DFT results

1. K2LiVS4 (space group Fddd): PBE volume 26.9 Å³/atom
2. As2 Cs2 Ni1 (space group No. 63): r2SCANh volume 32.3 Å³/atom